Computed values

[DFT (r2SCAN)] (10-10)-oriented Ca2Ni3CuSi2 surface in #156, CaNiCu termination above 2 Si: work function = 3.3 eV